We ran BEEF-vdW on neutral V(In) in La3InO3 (space group C2/m) (28-atom supercell) (remark: doubtful) and found that its density of states within about 0.4 eV of the Fermi level is 0.330 states/eV per atom.
We ran HSE06 on Ta4RhCo (space group P4/mcc) and found that its density of states within about 0.4 eV of the Fermi level is 0.625 states/eV per atom.
When Mg(Ag) in HfPd6Ag (space group P4/mmm) (1 out of 4) is calculated with PBEsol, the density of states within about 0.4 eV of the Fermi level is 0.781 states/eV per atom.
We ran r2SCAN on Ru2RhAl3 (space group P4/mmm) and found that its density of states within about 0.4 eV of the Fermi level is 0.554 states/eV per atom.
We ran r2SCAN+SOC on neutral He(i) in Ca5Ga2Al (space group Fmmm) (32-atom supercell) and found that its density of states within about 0.4 eV of the Fermi level is 0.697 states/eV per atom.
When a neutral Ti-on-Al antisite in TiCu2Al (space group P2/m) (36-atom cell) is calculated with HSE06, the density of states within about 0.4 eV of the Fermi level is 0.569 states/eV per atom.
We ran PBEsol on HfZr5N3 (space group Cmmm) and found that its density of states within about 0.4 eV of the Fermi level is 0.507 states/eV per atom.
When D022 tantalum trialuminide is calculated with MS-PBEl, the density of states within about 0.4 eV of the Fermi level is 0.186 states/eV per atom.
When Zn(Ga) (next to 8 Ga and 1 Ge) in Ga8Ge (space group C2/m) (1 out of 24) is calculated with HSE06, the density of states within about 0.4 eV of the Fermi level is 0.338 states/eV per atom.
We ran r2SCAN on Ta(Ti) in Ca2TiIr3 (space group P6_3/mmc) (1 out of 6) and found that its density of states within about 0.4 eV of the Fermi level is 0.627 states/eV per atom.
We ran HSE06 on Lu(Ag) in L12 Ag3In (1 out of 24) (remark: doubtful) and found that its density of states within about 0.4 eV of the Fermi level is 0.289 states/eV per atom.
We ran r2SCAN on Fe(Pt) (next to 5 Se and 1 Te) in Ti2Pt2Se7Te (space group Pm) (1 out of 4) and found that its density of states within about 0.4 eV of the Fermi level is 0.375 states/eV per atom, its spin polarisation near the Fermi level is -5.31 %, its net spin moment of the cell is 1.931 μB and its largest spin moment on one atom is 2.155 μB.